DFT results

According to PET-OMat-S (machine-learned potential), La2FeCoO6 (C2/m) has a speed of sound (shear waves, polycrystal) of 2.991 km/s and an elastic Debye temperature θ_D of 434.3 K.
According to r2SCAN, In3PAs2 (I-4m2) has a speed of sound (shear waves, polycrystal) of 2.421 km/s and an elastic Debye temperature θ_D of 266.3 K.
At the PBE level, KBiSn2O6 (C2/m) shows a speed of sound (shear waves, polycrystal) of 2.456 km/s and an elastic Debye temperature θ_D of 309.2 K.
At the PBE level, In2YAlN4 (Cm) shows a speed of sound (shear waves, polycrystal) of 2.984 km/s and an elastic Debye temperature θ_D of 403.2 K.
At the PBEsol level, Ga4PAs3 (Amm2) shows a speed of sound (shear waves, polycrystal) of 3.005 km/s and an elastic Debye temperature θ_D of 354.2 K.
At the PBEsol level, B1 zinc telluride shows a speed of sound (shear waves, polycrystal) of 1.805 km/s and an elastic Debye temperature θ_D of 213.2 K. In experiments on ZnTe (F-43m), the Debye temperature is 223 K.
According to PBE, Si3P4 (P63) has a speed of sound (shear waves, polycrystal) of 3.852 km/s and an elastic Debye temperature θ_D of 459.3 K.
According to GFN1-xTB (tight binding), GeSi8C (Imm2) has a speed of sound (shear waves, polycrystal) of 4.408 km/s and an elastic Debye temperature θ_D of 542.9 K.